Calculated properties

We ran r²SCAN on Fe8GaC4 in I4/m, #87 (keeping the Fe8GaN4 lattice) and found that its calculated band gap Eg is 0.00 eV.
We ran MACE-MPA-0+D3(BJ) (machine-learned potential) on BaLaPSe in R3m, #160 and found that its heat of formation is -1.75 eV atom⁻¹.
When Sr2LaTaO6 in R-3 is calculated with GGA-PBEsol, the lowest zone-center optical phonon frequency (negative if imaginary) is 76.97 cm⁻¹, the mean high-frequency relative permittivity is 4.491, the static refractive index n(0) averaged over directions is 2.119 and the linear birefringence (e-ray index minus o-ray index) is -0.024.
When VRh3 in Pm-3m, #221 (+2.4% (111) biaxial strain, out-of-plane dimension fixed) is calculated with CHGNet 0.3.0 (machine-learned potential), the E(ε) − E(0) is 24.43 meV/atom and the average of the two in-plane principal stresses (tension taken as positive) is 10.49 GPa.